crystal  space group  case  functional  result
B1 HfN  -  wavelength: 633, thickness: 10  r2SCAN  b* (yellowness/blueness) 5; C* 5; solar absorption efficiency of a flat surface 8 %; T$_{vis}$ (10 nm film) 59 %; bandwidth of hyperbolic dispersion 0.00 eV
CaPt$_2$Al$_2$  I4/mmm  wavelength: 633, thickness: 10  PBEsol  b* (yellowness/blueness) 23; C* 23; solar absorption efficiency of a flat surface 29 %; visible light transmission (VLT) at 10 nm film thickness 40 %; bandwidth of hyperbolic dispersion 0.00 eV; variation of reflectance R with polarisation at 633 nm 6 points
YCI  C2/m  wavelength: 633, thickness: 10  PBEsol  b* (yellowness/blueness) -5; C* 13; solar absorption efficiency of a flat surface 61 %; T$_{vis}$ (10 nm film) 80 %; bandwidth of hyperbolic dispersion 1.66 eV
Pt8Si  Cmmm  wavelength: 633, thickness: 10  PBEsol  b* (yellowness/blueness) 6; C* 6; solar absorption efficiency of a flat surface 28 %; visible light transmission (VLT) at 10 nm film thickness 22 %; bandwidth of hyperbolic dispersion 0.00 eV; variation of reflectance R with polarisation at 633 nm 4 points
NaTcO$_3$  Pm$\bar{3}$m  wavelength: 633, thickness: 20  PBEsol  b* (yellowness/blueness) 11; C* 70; solar absorption efficiency of a flat surface 32 %; T$_{vis}$ (20 nm film) 88 %; bandwidth of hyperbolic dispersion 0.00 eV
Na$_2$PdCl$_5$  C2/m  wavelength: 633, thickness: 10  r²SCAN+rVV10  b* (yellowness/blueness) 18; C* 18; solar absorption efficiency of a flat surface 67 %; T$_{vis}$ (10 nm film) 83 %; bandwidth of hyperbolic dispersion 1.89 eV
SrPd$_2$Al$_2$  I4/mmm  wavelength: 633, thickness: 10  PBEsol  b* (yellowness/blueness) 21; C* 22; solar absorption efficiency of a flat surface 25 %; visible light transmission (VLT) at 10 nm film thickness 46 %; bandwidth of hyperbolic dispersion 0.00 eV; variation of reflectance R with polarisation at 633 nm 5 points
Zr2Cu  I4/mmm  wavelength: 633, thickness: 10  PBE  b* (yellowness/blueness) 2; C* 6; solar absorption efficiency of a flat surface 37 %; T$_{vis}$ (10 nm film) 16 %; bandwidth of hyperbolic dispersion 0.00 eV
Na3SrNiGe  P4/nmm  wavelength: 633, thickness: 10  PBEsol  b* (yellowness/blueness) 13; C* 13; solar absorption efficiency of a flat surface 27 %; visible light transmission (VLT) at 10 nm film thickness 65 %; bandwidth of hyperbolic dispersion 0.00 eV; variation of reflectance R with polarisation at 633 nm 18 points
Ta2Ga6SnC  R-3m  wavelength: 532, thickness: 10  PBEsol  b* (yellowness/blueness) -1; C* 2; solar absorption efficiency of a flat surface 20 %; visible light transmission (VLT) at 10 nm film thickness 7 %; bandwidth of hyperbolic dispersion 0.00 eV; variation of reflectance R with polarisation at 532 nm 1 points
ZrSBr  Pmmn  wavelength: 633, thickness: 10  r²SCAN+rVV10  b* (yellowness/blueness) 6; C* 21; solar absorption efficiency of a flat surface 58 %; T$_{vis}$ (10 nm film) 85 %; bandwidth of hyperbolic dispersion 1.91 eV
AgSn$_5$Sb$_3$P  R3m  wavelength: 633, thickness: 10  r2SCAN  b* (yellowness/blueness) 0.00; C* 1; solar absorption efficiency of a flat surface 21 %; visible light transmission (VLT) at 10 nm film thickness 12 %; bandwidth of hyperbolic dispersion 0.00 eV; variation of reflectance R with polarisation at 633 nm 1 points